{"formula": "CsTlSnCl6", "sg": "F-43m", "xc": "HSEsol", "remark": "doubtful: it includes the strain energy of another functional's geometry", "Tl₂SnCl₆–Cs₂SnCl₆ mixing energy (Fm-3m endmembers as reference) [meV atom⁻¹]": 5.019}
{"formula": "CsTl₃Sn₂Cl₁₂", "sg": "P-4m2, No. 115", "xc": "r²SCAN+rVV10", "Tl₂SnCl₆–Cs₂SnCl₆ mixing energy (Fm-3m endmembers as reference) [meV atom⁻¹]": 3.233}